Calculated properties

The (112̄0) facet of O3-NaCoO₂ [R3̄m, No. 166] (film 5.9 angstroms in thickness) was studied in DFT (PBE), where its CBM depth below vacuum equals 3.35 eV.

Within DFT (PBEsol), the neutral point defect Sr_Ba in BaSrZrNbO₆ [F4̄3m, No. 216] (40-atom simulation cell, with respect to the elemental phases) is found to have an E_form of 0.14 eV.